First-principles data

AgPb$_2$ClBr$_4$ [C2/m] by MS1 → electron effective mass m* 0.40 m_e
Hf3ZrPt4Al2Bi2 [C2] by GGA-PBEsol → electron effective mass m* 0.64 m_e
ordered AlAs$_{0.6}$P$_{0.2}$Sb$_{0.2}$ [Cm] by mTASK (remark: doubtful) → electron effective mass m* 0.31 m_e
Rb$_2$CuAuCl$_2$Br$_4$ [I4/mmm] by r²SCAN → electron effective mass m* 0.25 m_e
ordered Mg$_{0.25}$Cd$_{0.5}$Hg$_{0.25}$Se$_{0.25}$Te$_{0.75}$ [P1] by GGA-PBEsol (remark: doubtful: it relaxed to a cell whose proportions differ from the given one's by over 8%) → electron effective mass m* 0.05 m_e
Ca$_3$Bi$_3$As$_2$PSeS$_2$ [P1] by r²SCAN → electron effective mass m* 0.72 m_e
Ca$_3$V$_2$O$_8$ [C2/m] by r²SCAN → electron effective mass m* 2.11 m_e
InSiS$_3$, isolated sheet by r²SCAN → electron effective mass m* 0.29 m_e
AgBSe2 [P-1] by v2-sregTM → electron effective mass m* 0.37 m_e
InGaAl3P5 [Imm2] by r2SCAN+D4 (remark: doubtful) → electron effective mass m* 0.34 m_e
Li$_3$Al$_2$GaO$_6$ [Cm] by MS-PBEl → electron effective mass m* 0.41 m_e
CsKNiCl$_5$ [Imm2] by GGA-PBEsol → electron effective mass m* 1.64 m_e
Ba$_2$SiS$_5$ [Cm] by r²SCAN (remark: doubtful) → electron effective mass m* 0.98 m_e
ZrSe$_2$ [R$\bar{3}$m] by r2SCAN+D3(BJ) → electron effective mass m* 0.41 m_e
WSSe [Pnma], isolated sheet, 1 layer thick by r2SCAN+D3(BJ) → electron effective mass m* 0.31 m_e
CaSn$_2$Br$_6$ [C2/m] by DFT-LDA → electron effective mass m* 0.49 m_e
RbScGaF7 [Amm2] by HSE → electron effective mass m* 0.63 m_e
Bi$_5$SbS$_4$Te$_5$ [Cm], isolated sheet, 2L by r2SCAN+D3(BJ) → electron effective mass m* 0.15 m_e
ZnAl$_2$SiAs$_4$ [I$\bar{4}$2m] by HSE → electron effective mass m* 0.34 m_e
SrYAuS$_3$ [P2$_1$/m] by r²SCAN (remark: doubtful) → electron effective mass m* 0.43 m_e
Be$_3$HgTe$_2$S$_2$ [Cmm2] by LMBJ → electron effective mass m* 0.21 m_e
Na6H2ClF3 [Cm] by GGA-PBEsol → electron effective mass m* 0.51 m_e
Hf4SnS10 [C2/m] by rev-vdW-DF2 → electron effective mass m* 0.52 m_e
W2SeTe3 [P2/m], sheet, 1 layer by rVV10 → electron effective mass m* 0.38 m_e
CdAlSbS [R3m] by HISS → electron effective mass m* 0.19 m_e
ordered Al$_{0.25}$Ga$_{0.75}$Te$_{0.125}$S$_{0.625}$Se$_{0.25}$ [Cm] by r2SCAN+D3(BJ) (remark: doubtful) → electron effective mass m* 0.50 m_e
K2YO6I [Fm-3m] by r²SCAN → electron effective mass m* 0.55 m_e
Ag$_2$SeS$_3$Ta$_2$O$_{14}$ [Pm] by rev-vdW-DF2 (remark: doubtful) → electron effective mass m* 1.63 m_e
Ag$_6$AsPSe$_8$ [Pm] by SCAN → electron effective mass m* 0.15 m_e
pyrite PtN$_2$ by GGA-PBEsol → electron effective mass m* 0.70 m_e
LaAuS2 [C2/m] by r2SCAN+D3(BJ) → electron effective mass m* 0.40 m_e
K$_2$AuI$_3$Br$_2$ [P$\bar{1}$] by GGA-PBEsol (remark: doubtful: the gap is so narrow that the bands may be inverted) → electron effective mass m* 0.07 m_e